{"compound": "CdBrI", "space_group": "P3m1", "system": "sheet, 4 layers", "method": "PBE+D3(BJ)", "remark": "doubtful", "E_vac − E_VBM [eV]": 6.50}
{"compound": "Li2SbNbO6", "space_group": "R-3, #148", "system": "(11-20)-oriented surface, t_film = 7.8 Å", "method": "GGA-PBE", "E_vac − E_VBM [eV]": 7.02}
{"compound": "InGaNAs", "space_group": "R3m", "system": "(11-20) surface, 3.7 Å film", "method": "GGA-PBE", "E_vac − E_VBM [eV]": 5.19}
{"compound": "Al3As2Sb", "space_group": "Imm2", "system": "(100) surface, 6.2 Å film", "method": "HSE06@PBE", "E_vac − E_VBM [eV]": 5.56}